Calculated properties

am-InGaZnO₄, O atom (bonded to 1 In and 2 Ga; to 1 In, 2 Ga and 1 Zn without the defect; 3.18 Å from the defect) at an O vacancy (charge +2; the missing O was bonded to 2 In, 1 Ga and 1 Zn; nearest metals Ga at 2.1 Å, In at 2.4 Å, Zn at 2.6 Å, In at 2.8 Å and Zn at 3.2 Å) / HSE06 on r2SCAN geometries (remark: such values missed their lab check; a learned potential made the glass; includes a lasting rearrangement of the glass) / quadrupole coupling C_Q of ¹⁷O: 4.12 MHz